crystal  space group  theory  remark  result
orthorhombic Ni2AuGa intermetallic  Cmmm  LDA+SOC  -  electronic DOS in a window of about ±0.2 eV centered on the Fermi energy 0.568 states/eV per atom
tetragonal indium aluminum telluride (InAlTe2)  I4/mcm  SCAN+rVV10  doubtful: it includes the strain energy of another functional's geometry  formation energy per atom -0.39 eV per atom
MgTiTa  P4/nmm  PBEsol  -  min. optical phonon freq. at Γ (imag. as negative) 103.5 cm-1; 300 K lattice-scattering resistivity in the basal plane 48.79 μΩ·cm; phonon contribution to the c-axis resistivity at 300 K 72.14 μΩ·cm; electron-phonon coupling constant λ 0.683; electron mean free path at 300 K 2.625 nm
WRu  Pmma  MS-PBEl  -  V/N 14.6 A^3/atom
MoRh2Al3  P4/mmm  PET-MAD-S 1.6 (machine-learned potential)  -  min. optical phonon freq. at Γ (imag. as negative) 113.4 cm-1
tetragonal potassium lithium indium selenide (KLiIn2Se4)  I-4  DD-r2SCANH  -  calculated energy gap 2.96 eV
InNiSb  F-43m  vdW-DF3-opt2  without LO-TO splitting  highest phonon wavenumber at q = 0 (without LO–TO splitting) 153 cm-1
cubic SrZn2Y intermetallic  Fm-3m  PBEsol  doubtful: two programs disagree under PBEsol  electron-phonon coupling constant λ 0.494